DFT results

| crystal | symmetry | theory | result |
|---|---|---|---|
| Cu6MoO8 | Pm-3 | r²SCAN+U shifted to the HSE06 gap | zero-frequency electronic refractive index 2.69; ε_∞ 7.26; real part of the complex refractive index at 589 nm 3.04; direct absorption onset at α = 1 μm⁻¹ 2.77 eV; computed absorption onset relative to the band gap 0.25 eV; direct absorption onset at α = 10 μm⁻¹ 2.77 eV |
| digallium tetrabromide (GaBr2) | R3c | r²SCAN+rVV10 shifted to the HSE06 gap | zero-frequency electronic refractive index 2.02; ε_∞ 4.09; real part of the complex refractive index at 589 nm 2.10; long-wavelength Δn 0.001; birefringence Δn at 589 nm 0.002; Abbe number V_d 19 |
| sodium lithium rhenium chloride NaLiReCl6 | P-31c | r²SCAN shifted to the HSE06 gap | zero-frequency electronic refractive index 1.86; ε_∞ 3.45; real part of the complex refractive index at 589 nm 1.91; long-wavelength Δn 0.014; birefringence Δn at 589 nm 0.018; Abbe number V_d 19 |
| cesium rubidium copper phosphide CsRb3Cu2P2 | Pm | r²SCAN+rVV10 shifted to the HSE06 gap | zero-frequency electronic refractive index 2.44; ε_∞ 5.95; real part of the complex refractive index at 589 nm 2.85; long-wavelength Δn 0.305; birefringence Δn at 589 nm 0.678; direct absorption onset at α = 1 μm⁻¹ 1.95 eV |
| KLiGeCl4 | P21/m | r²SCAN+rVV10 shifted to the HSE06 gap | zero-frequency electronic refractive index 1.81; ε_∞ 3.28; real part of the complex refractive index at 589 nm 1.86; long-wavelength Δn 0.082; birefringence Δn at 589 nm 0.106; Abbe number V_d 24 |
| cesium calcium chloride Cs4Ca3Cl10 | I4/mmm | r²SCAN+rVV10 shifted to the HSE06 gap | zero-frequency electronic refractive index 1.64; ε_∞ 2.70; real part of the complex refractive index at 589 nm 1.66; long-wavelength Δn 0.003; birefringence Δn at 589 nm 0.003; Abbe number V_d 48 |
| Fr2CaAt4 | I4/mmm | r²SCAN shifted to the HSE06 gap+SOC | zero-frequency electronic refractive index 1.95; ε_∞ 3.81; real part of the complex refractive index at 589 nm 2.05; long-wavelength Δn 0.006; birefringence Δn at 589 nm 0.005; Abbe number V_d 11 |
| RbLiSeO3·2H2O | P1 | r²SCAN shifted to the HSE06 gap | zero-frequency electronic refractive index 1.58; ε_∞ 2.50; real part of the complex refractive index at 589 nm 1.60; long-wavelength Δn 0.064; birefringence Δn at 589 nm 0.069; Abbe number V_d 48 |
| francium thallium bromide Fr2Tl3Br5 | C2/m | r²SCAN+rVV10 shifted to the HSE06 gap | zero-frequency electronic refractive index 1.93; ε_∞ 3.73; real part of the complex refractive index at 589 nm 2.00; long-wavelength Δn 0.070; birefringence Δn at 589 nm 0.084; Abbe number V_d 18 |
| Li2BaGeTe4 | I-42m | r²SCAN+rVV10 shifted to the HSE06 gap | zero-frequency electronic refractive index 2.61; ε_∞ 6.81; real part of the complex refractive index at 589 nm 2.96; long-wavelength Δn 0.069; birefringence Δn at 589 nm 0.094; direct absorption onset at α = 1 μm⁻¹ 2.09 eV |
| Cs2RbKI4 | P2/m | r²SCAN shifted to the HSE06 gap+SOC | zero-frequency electronic refractive index 1.71; ε_∞ 2.92; real part of the complex refractive index at 589 nm 1.75; long-wavelength Δn 0.004; birefringence Δn at 589 nm 0.004; Abbe number V_d 26 |
| SnAs2Se4 | R-3m | r²SCAN+rVV10 shifted to the HSE06 gap | zero-frequency electronic refractive index 5.74; ε_∞ 33.0; real part of the complex refractive index at 589 nm 5.76; long-wavelength Δn 0.345; birefringence Δn at 589 nm 1.847; direct absorption onset at α = 1 μm⁻¹ 0.84 eV |
| potassium thallium bromide K5TlBr6 | C2/m | r²SCAN+rVV10 shifted to the HSE06 gap | zero-frequency electronic refractive index 1.71; ε_∞ 2.93; real part of the complex refractive index at 589 nm 1.75; long-wavelength Δn 0.000; birefringence Δn at 589 nm 0.001; Abbe number V_d 28 |
| TlNb2PS10 | Pc | r²SCAN+rVV10 shifted to the HSE06 gap | zero-frequency electronic refractive index 2.59; ε_∞ 6.73; real part of the complex refractive index at 589 nm 2.81; long-wavelength Δn 0.180; birefringence Δn at 589 nm 0.289; direct absorption onset at α = 1 μm⁻¹ 2.35 eV |
| cesium bismuth cadmium bromide CsBiCdBr6 | P312 | r²SCAN+rVV10 shifted to the HSE06 gap | zero-frequency electronic refractive index 1.91; ε_∞ 3.66; real part of the complex refractive index at 589 nm 1.99; long-wavelength Δn 0.023; birefringence Δn at 589 nm 0.031; Abbe number V_d 17 |
| Ca2ScSbO6 | C2/m | r²SCAN shifted to the HSE06 gap | zero-frequency electronic refractive index 1.89; ε_∞ 3.59; real part of the complex refractive index at 589 nm 1.92; long-wavelength Δn 0.020; birefringence Δn at 589 nm 0.021; Abbe number V_d 46 |